First-principles data

| formula | case | functional | mean Cu–O(hydroxido) bond length [angstrom] | average number of hydrogen bonds donated to outer-sphere water molecules | mean number of HOH···solute hydrogen bonds from the outer waters |
|---|---|---|---|---|---|
| aqueous [Cu(OH)₂]⁻ ion | linear, singlet | B3LYP-D4/C-PCM with 12 explicit outer waters | 1.857 | 1.7 | 4 |